| Crystal | Symmetry | Method | Formation energy by the RPA [eV per atom] | Cohesive energy by the RPA [eV per atom] |
|---|---|---|---|---|
| CaLiP | P-62m | the RPA on formation and cohesion (on r2SCAN's orbitals) | -1.16 | 3.27 |